{"formula": "InGaZnO4 in the amorphous state", "case": "O atom (neighbours Ga at 1.84 Å (which has 3 O), Zn at 1.95 Å (4 O), Zn at 2.09 Å (4 O), In at 2.56 Å (6 O); 3.19 Å from the defect) at an O vacancy (charge +1; the missing O was bonded to 1 Ga and 2 Zn; nearest metals Ga at 1.7 Å, Zn at 2.1 Å, Zn at 2.4 Å, Ga at 3.2 Å and Ga at 3.4 Å)", "xc": "r2SCAN", "remark": "not checked against measurements; a learned potential made the glass; it may ionize in a larger cell; this form is never the stable one in HSE06", "¹⁷O isotropic hyperfine coupling constant [MHz]": -54.3, "smallest-magnitude principal component of the oxygen-17 hyperfine interaction [MHz]": -43.5, "principal value of A(¹⁷O) with the second-largest magnitude [MHz]": -44.1, "¹⁷O hyperfine principal value (largest in magnitude) [MHz]": -75.3}